DFT results

Pb substituting for Al in cubic aluminium phosphide was studied in DD-RSH-CAM (remark: a lower state may be missing; this method missed its lab check on levels), where its luminescence band width at room temperature for capture of a hole by the defect with charge 0 equals 0.32 eV. Within TASK on r²SCAN+rVV10 geometries, tantalum-doped 2H-MoTe2 (P63/mmc) at a doping level of 2.6×10²⁰ atoms/cm³ (2% Mo-site substitution) (ordered uncharged dopants in a bulk layered crystal, r2SCAN+rVV10-optimized lattice of the undoped material, spin-orbit effects ignored) (remark: not checked against measurements) is found to have a number of free holes per dopant atom of 1. Within LC-ωPBE-D3(BJ)/SMD//B3LYP-D4, H3O⁺-assisted Si–O scission of Si(OH)3-OSi(NH2)3 (SiON cluster model) by HF in water (3 additional explicit water molecules, 1 M preassociated etchant, associative pathway) (remark: this method missed its lab check) is found to have a ΔG‡(25 °C, largest rise from reactants or any earlier minimum) of 34.4 kJ mol⁻¹ and a per-bond log10 TST rate (rate in s⁻¹) for 1 M preassociated etchant at T = 25 °C of 6.8. Within DD-PBE0 on HSE06 geometries, O on N's site next to Si on Al's site in wurtzite AlN (P63mc) (charge +1, spin 1/2, about Cs symmetry, nucleus: Al with 1 O at 1.82 Å and 3 N at 1.86 to 1.89 Å, 3.35 Å from the atom with the most spin, mean of 2 alike) (remark: this charge is never the stable one; the isotropic part lacks core polarization) is found to have an a_iso(²⁷Al) of -4.36 MHz and a b(²⁷Al) = (A_∥ − A_iso)/2 of 0.88 MHz. Within r2SCAN, Ce substituting for Al in magnesium aluminum oxide spinel (Fd-3m, No. 227) (remark: the spin is unsure) is found to have an unpaired-spin count for q = +1 of 0.0, an unpaired-spin count for q = 0 of 1, an unpaired-spin count for q = -1 of 2, a local magnetic moment on the Ce atom in charge state 0, within its PAW sphere of 0.97 μB and a local magnetic moment on the Ce atom in charge state -1, within its PAW sphere of 1.24 μB. Within r²SCAN with half a core hole, an O atom (neighbours Zn at 1.86 Å (which has 3 O), Zn at 1.95 Å (4 O), Zn at 1.96 Å (4 O), Zn at 2.08 Å (4 O)) in amorphous Ga-Zn oxide (Ga:Zn = 1:2) (defect-free, quenched sample 6, 1 eV broadening, energy scale calibrated to ZnO's measured peak) (remark: such values missed their lab check; a learned potential made the glass) is found to have an O K-edge absorption onset at a cross section of 0.25 Mb of 532.10 eV, a normalized first moment of the O K-edge XAS spectrum over 528–548 eV of 539.03 eV, an O K-edge NEXAFS peak position (1st of 3) of 537.2 eV, an O K-edge photoabsorption peak location (no. 2 of 3) of 539.1 eV and an O K-edge XAS peak energy E_peak (3rd of 3) of 544.5 eV. A free-standing (001) slab, 2.98 nm thick, of titanium disilicide (Fddd, No. 70) (a shortest and c longest, 14 atomic planes, 5.1 ordered H adatoms per nm² on the top side, I ∥ [1-10] at 300 K) was studied in r2SCAN (remark: not checked against measurements), where its width-normalized ballistic conductance equals 17.5 G₀/nm, its specific ballistic conductance G_b/A equals 0.454 ×10¹⁵ S/m², its specific ballistic conductance (G/A) divided by its bulk value equals 0.731, its relative conductivity σ/σ_bulk (constant-τ approximation, same τ for both) equals 0.541 and its fraction of the adsorbate-free film's ballistic conductance along the same lattice direction equals 0.969. Within HISS, a vacancy of Si next to interstitial H in α-quartz SiO2 (P3221) (net spin 1 μB at charge -2 and 0 μB at charge -3, in a metastable form at charge -2) (remark: one charge is never the lowest (negative U); an unsure charge correction; from an extrapolated curve; such barriers missed their lab check, and real ones can be far lower) is found to have a height of the crossing point above the initial-state minimum in the configuration coordinate diagram, hole capture at q = -3 of 2.31 eV. A Ti atom (bonded to 3 N at 2.01 to 2.09 Å, 2 O at 2.11 to 2.36 Å and 1 F at 2.56 Å; bonded to the added F; in the electrode's outer plane that the polarization points towards) at interstitial F (2.4 Å into the orthorhombic Hf0.5Zr0.5O2 from the electrode's outer plane that the polarization points towards) in a stack of TiN(111)–orthorhombic Hf0.5Zr0.5O2–TiN(111) sandwich structure with its oxygen content raised by 5.6 atoms/nm² was studied in LAK ΔSCF on r²SCAN geometries (remark: atoms' shifts narrowly missed their lab check; one small model of the interface; the oxide has a head-to-head domain wall), where its Ti 2p3/2 core-electron binding energy (CEBE) from the Fermi level, with one-line calibration to experiment equals 454.73 eV and its Ti 2p binding energy shift with respect to the average peak position within the electrode without the defect equals -0.30 eV. The H-W pair (H_i–W_Hf) in ordered Hf0.5Zr0.5O2 (Pc, No. 7) (polar orthorhombic phase, Hf/Zr in alternating (001) planes, q = +1, S = 1, approx. C1 symmetry) was studied in HSE06, where its net spin magnetization summed over all H sites equals 0.02 electrons, its net spin magnetization summed over all Hf sites equals 0.02 electrons, its net spin magnetization summed over all O sites equals 0.40 electrons, its net spin magnetization summed over all W sites equals 1.52 electrons and its net spin magnetization summed over all Zr sites equals 0.04 electrons. Within r2SCAN, the Pt-C pair (Pt_Si–C_Si) in c-silicon (total spin moment of 0 μB in the 0 charge state and 1 μB in the -1 charge state) (remark: such energies were too low in their lab check) is found to have a Franck-Condon photoionization energy for electron release from charge -1 of 0.13 eV and a photon energy of vertical emission on hole capture at charge -1, if radiative of 0.64 eV. Within ωB97M-V//ωB97X-D3(BJ), gaseous RhH(PH2)Cl3 (remark: a ground state's spin is unsure; a species has a lower, rearranged form) is found to have a singlet–triplet energy difference (triplet minus singlet) of 17.1 kJ mol⁻¹.